{"formula": "borophosphosilicate glass with a 3:2:14 molar ratio of boron to phosphorus to silicon (model composition Si28B6P4O75)", "case": "one CO2 molecule, most stable site in a single supercell, center 2.8 Å from the nearest unperturbed host atom, shortest guest–host distance d(O–O) = 2.78 Å", "xc": "r2SCAN+rVV10", "remark": "not checked against measurements; the glass is a bond-switching model", "solution energy (relative to the free gas, negative if bound) [eV]": -0.46, "zero-point energy correction to the solution energy [eV]": 0.04}
{"formula": "complexation equilibrium [VO(H2O)5]²⁺ + Cl⁻ ⇌ [VOCl(H2O)4]⁺ + H2O in water", "xc": "PBE0-D3(BJ)/SMD//B3LYP-D4 with no outer waters", "remark": "the same calculation in ωB97M-V/SMD missed its lab check; the method's mean absolute error on like measurements is 8.8 log units", "log K for binding at 25 °C": 10.7}
{"formula": "tetragonal (P42/nmc) ZrO2 doped with 6.25 at.% Ge (cation basis)", "case": "epitaxial constraint: polar phase (111), biaxial strain -2%, orientation of lowest energy for this phase, 1 SQS, Zr30Ge2O64", "xc": "DFT-LDA", "remark": "not checked against measurements", "orientationally averaged ε_∞": 5.47}
{"formula": "zincblende gallium antimonide", "sg": "F-43m, #216", "case": "Cr atom occupying a Ga lattice site (Cr_Ga)", "xc": "DD-RSH-CAM", "remark": "this method missed its lab check", "most positive stable charge state [e]": 0.00}
{"formula": "amorphous SiO2 with a methylated surface, used as a model of SiOCH, having 2.8 Si-CH3 and 1.4 OH per square nanometer", "case": "reaction O-H* + HfCpCl3 → O-HfCl3* + CpH (HfCpCl3 = trichloro(cyclopentadienyl)hafnium), 1.45 nm² supercell", "xc": "rev-vdW-DF2//r2SCAN+rVV10", "remark": "r2SCAN+rVV10 missed its lab check on barriers; one patch of a glass that a learned potential made; the slab may have a lower form", "activation barrier relative to the adsorbed state [eV]": 1.07, "transition-state energy relative to the separated reactants [eV]": 0.45}
{"formula": "bond scission of adsorbed CCHCH(O)CHCHC that gives CCHCHC(O)CHC* and H* on ruthenium (10-15)", "xc": "harmonic transition-state theory on r2SCAN+rVV10//rev-vdW-DF2", "remark": "the same calculation in rev-vdW-DF2 missed its lab check on barriers", "log10 of the forward rate constant in s⁻¹ at 200 °C": 2.8, "log10 of the forward rate constant in s⁻¹ at 300 °C": 4.7, "log10 of the forward rate constant in s⁻¹ at 400 °C": 6.1, "log10 of the site-normalized backward rate constant in s⁻¹ at unit coverages, 300 °C": -3.8}
{"formula": "OsAl", "sg": "Pm-3m", "case": "interstitial Al", "xc": "r2SCAN + transition-state theory with r2SCAN vibrations", "remark": "this method missed its lab check on diffusion in compounds; a lower path may exist; uses lower magnetic states in which it wasn't relaxed", "base-10 logarithm of the defect diffusivity in cm²/s at 300 °C": -6.0}
{"formula": "vitreous ZrO2", "case": "reaction Zr-O + H2O → Zr-OH + H-O of one molecule with one Zr-O bond, attack on Zr bonded to 7 O, cleaving one typical 2.02 Å bond to O that links 3 Zr, at 107° and 145° to that bond", "xc": "r2SCAN+rVV10", "remark": "barely checked against measurements; a learned potential made the glass; other bonds change too; probably about 0.2 eV too low, to judge by coupled cluster on molecules; the search is unsure in glasses with a metal; includes the molecule's move from another atom, where it may react more easily; the attacked bond doesn't fully break", "activation energy relative to the molecule's lowest-energy state next to the bond [eV]": 0.81}